Calculated properties

At the transition-state theory on rev-vdW-DF2//r²SCAN+rVV10 level, the reaction O-H* + TiCl4 → O-TiCl3* + HCl (first ligand exchange) on TiN(111) with a complete O layer at the next N layer's sites and H on 1/3 of the O (surface supercell of 0.93 nm²) (remark: r2SCAN+rVV10 missed its lab check on barriers; a structure isn't fully relaxed) shows a log10 r (r in s⁻¹ per free site), from the gas phase at 1 Torr and 200 °C of 4.0, a log10 r (r in s⁻¹ per free site), from the gas phase at 1 Torr and 300 °C of 3.6, a log10 r (r in s⁻¹ per free site), from the gas phase at 1 Torr and 400 °C of 3.3, a log10 of the rate constant in s⁻¹ from the adsorbed state at 100 °C of 8.1, a log10 of the rate constant in s⁻¹ from the adsorbed state at 200 °C of 9.3 and a log10 of the rate constant in s⁻¹ from the adsorbed state at 300 °C of 10.1. According to transition-state theory on HSE06-D3(BJ)//r²SCAN+rVV10, the reaction O-Ge(OMe)3* + H2O → O-Ge(OH)(OMe)2* + MeOH (co-reactant's ligand exchange; following O-H* + Ge(OMe)4 → O-Ge(OMe)3* + MeOH; the grafted Ge is bonded to one O of the surface) on low-cristobalite SiO₂(101) carrying 4.9 single (Q³) SiOH groups per 100 Å² (simulation cell of area 1.63 nm²) (remark: r2SCAN+rVV10 missed its lab check on barriers; a higher saddle may lie on the way) has a log10 of the barrier-crossing rate in s⁻¹ per vacant site from the gas phase at 100 °C and 1 Torr of -0.8, a log10 of the barrier-crossing rate in s⁻¹ per vacant site from the gas phase at 200 °C and 1 Torr of -0.2, a log10 of the barrier-crossing rate in s⁻¹ per vacant site from the gas phase at 300 °C and 1 Torr of 0.2, a log10 of the barrier-crossing rate in s⁻¹ per vacant site from the gas phase at 400 °C and 1 Torr of 0.5, a log10 of the rate constant (s⁻¹) for reaction from the adsorbed state at 100 °C of 1.0 and a log10 of the rate constant (s⁻¹) for reaction from the adsorbed state at 200 °C of 3.5.